r2SCAN gives Sr₂Mg₄GaSn₃ (P4̄m2) an EFG tensor eigenvalue V_zz for Sr of 1.77 ×10²¹ V/m², a (V_xx − V_yy)/V_zz at the Sr site of 0.34, a size of the Sr NMR quadrupolar coupling C_Q of 13.0 MHz, a maximum strontium nuclear quadrupole resonance (NQR) frequency of 2.15 MHz, an EFG tensor eigenvalue V_zz for Ga of -10.6 ×10²¹ V/m² and a (V_xx − V_yy)/V_zz at the Ga site of 0.00. r2SCAN predicts that KRhHfS3 (P21/m) has an EFG tensor eigenvalue V_zz for K of -1.59 ×10²¹ V/m², a (V_xx − V_yy)/V_zz at the K site of 0.28, a size of the K NMR quadrupolar coupling C_Q of 2.31 MHz, a maximum potassium nuclear quadrupole resonance (NQR) frequency of 1.17 MHz, an EFG tensor eigenvalue V_zz for Rh of -4.26 ×10²¹ V/m² and a (V_xx − V_yy)/V_zz at the Rh site of 0.06. r2SCAN+rVV10 gives RbAgB₂Cl₈ (R3̄) an EFG tensor eigenvalue V_zz for Rb of -0.111 ×10²¹ V/m², a (V_xx − V_yy)/V_zz at the Rb site of 0.00, a size of the Rb NMR quadrupolar coupling C_Q of 0.359 MHz, a maximum rubidium nuclear quadrupole resonance (NQR) frequency of 0.179 MHz, an EFG tensor eigenvalue V_zz for Ag of -1.17 ×10²¹ V/m² and a (V_xx − V_yy)/V_zz at the Ag site of 0.00. r2SCAN predicts that CsAlSiO4 (Pna21) has an EFG tensor eigenvalue V_zz for Cs of 3.11 ×10²¹ V/m², a (V_xx − V_yy)/V_zz at the Cs site of 0.55, a size of the Cs NMR quadrupolar coupling C_Q of 0.258 MHz, a maximum cesium nuclear quadrupole resonance (NQR) frequency of 0.053 MHz, an EFG tensor eigenvalue V_zz for Al of 0.22 ×10²¹ V/m² and a (V_xx − V_yy)/V_zz at the Al site of 0.41. r2SCAN gives Cu(O₂)F (Pmn2₁) an EFG tensor eigenvalue V_zz for Cu of 2.82 ×10²¹ V/m², a (V_xx − V_yy)/V_zz at the Cu site of 0.35, a size of the Cu NMR quadrupolar coupling C_Q of 15.0 MHz, a maximum copper nuclear quadrupole resonance (NQR) frequency of 7.66 MHz, an EFG tensor eigenvalue V_zz for F of -10.1 ×10²¹ V/m² and a (V_xx − V_yy)/V_zz at the F site of 0.79. r2SCAN+rVV10 predicts that Y₄SiTe₃ (Cmmm) has an EFG tensor eigenvalue V_zz for Si of 0.33 ×10²¹ V/m² and a (V_xx − V_yy)/V_zz at the Si site of 0.31. r2SCAN predicts that LaCuAg (C2/m) has an EFG tensor eigenvalue V_zz for La of -4.47 ×10²¹ V/m², a (V_xx − V_yy)/V_zz at the La site of 0.46, a size of the La NMR quadrupolar coupling C_Q of 22.2 MHz, a maximum lanthanum nuclear quadrupole resonance (NQR) frequency of 4.66 MHz, an EFG tensor eigenvalue V_zz for Cu of 5.98 ×10²¹ V/m² and a (V_xx − V_yy)/V_zz at the Cu site of 0.68. r2SCAN predicts that Y3Mg3PdPt2 (P-62m) has an EFG tensor eigenvalue V_zz for Y of 3.68 ×10²¹ V/m², a (V_xx − V_yy)/V_zz at the Y site of 0.15, an EFG tensor eigenvalue V_zz for Mg of -0.41 ×10²¹ V/m², a (V_xx − V_yy)/V_zz at the Mg site of 0.83, a size of the Mg NMR quadrupolar coupling C_Q of 1.95 MHz and a maximum magnesium nuclear quadrupole resonance (NQR) frequency of 0.531 MHz. r2SCAN+U predicts that Sr₄Nb₃VO₁₂ (Im3̄m) has an EFG tensor eigenvalue V_zz for Sr of -1.70 ×10²¹ V/m², a (V_xx − V_yy)/V_zz at the Sr site of 0.00, a size of the Sr NMR quadrupolar coupling C_Q of 12.5 MHz, a maximum strontium nuclear quadrupole resonance (NQR) frequency of 2.09 MHz, an EFG tensor eigenvalue V_zz for Nb of -6.85 ×10²¹ V/m² and a (V_xx − V_yy)/V_zz at the Nb site of 0.00. r2SCAN+rVV10 gives C₃₈H₂₀N₄O₂ (P1̄) an EFG tensor eigenvalue V_zz for O of 16.7 ×10²¹ V/m², a (V_xx − V_yy)/V_zz at the O site of 0.47, a size of the O NMR quadrupolar coupling C_Q of 10.3 MHz and a maximum oxygen nuclear quadrupole resonance (NQR) frequency of 2.98 MHz. r2SCAN predicts that AgPdTe (P4/nmm) has an EFG tensor eigenvalue V_zz for Te of -12.4 ×10²¹ V/m² and a (V_xx − V_yy)/V_zz at the Te site of 0.00. r2SCAN gives In₅Ga₂ (P1̄) an EFG tensor eigenvalue V_zz for Ga of 2.72 ×10²¹ V/m², a (V_xx − V_yy)/V_zz at the Ga site of 0.83, a size of the Ga NMR quadrupolar coupling C_Q of 11.2 MHz and a maximum gallium nuclear quadrupole resonance (NQR) frequency of 6.24 MHz.